Computed values

BaHfV2O8 (P-3m1), holes; HSE06 with spin–orbit coupling; Seebeck coefficient (1e+18 cm⁻³ doping, 300 K) 631 uV/K; Seebeck coefficient (1e+19 cm⁻³ doping, 300 K) 432 uV/K; Seebeck coefficient (1e+20 cm⁻³ doping, 300 K) 235 uV/K; Seebeck coefficient (1e+21 cm⁻³ doping, 300 K) 75 uV/K
AsOF3 (P1), holes; r2SCAN with spin–orbit coupling; Seebeck coefficient (1e+18 cm⁻³ doping, 300 K) 695 uV/K; Seebeck coefficient (1e+19 cm⁻³ doping, 300 K) 497 uV/K; Seebeck coefficient (1e+20 cm⁻³ doping, 300 K) 302 uV/K; Seebeck coefficient (1e+21 cm⁻³ doping, 300 K) 123 uV/K
Ta2LaSrO3N3 (P1), n-type carriers; HSE06 with spin–orbit coupling; Seebeck coefficient (1e+18 cm⁻³ doping, 300 K) -468 uV/K; Seebeck coefficient (1e+19 cm⁻³ doping, 300 K) -274 uV/K; Seebeck coefficient (1e+20 cm⁻³ doping, 300 K) -112 uV/K; Seebeck coefficient (1e+21 cm⁻³ doping, 300 K) -37 uV/K
Sm-Ag-Pb compound SmAgPb (P63mc), holes; HSE06; Seebeck coefficient (1e+18 cm⁻³ doping, 300 K) -14 uV/K; Seebeck coefficient (1e+19 cm⁻³ doping, 300 K) -14 uV/K; Seebeck coefficient (1e+20 cm⁻³ doping, 300 K) -13 uV/K; Seebeck coefficient (1e+21 cm⁻³ doping, 300 K) 5 uV/K